r2SCAN + spin-orbit coupling run on BaI2O6 (space group C2/c), electron carriers finished: Seebeck coefficient at 900 K (doping 1e+18 per cm³) = -724 μV/K, Seebeck coefficient at 900 K (doping 1e+19 per cm³) = -526 μV/K, Seebeck coefficient at 900 K (doping 1e+20 per cm³) = -328 μV/K, Seebeck coefficient at 900 K (doping 1e+21 per cm³) = -132 μV/K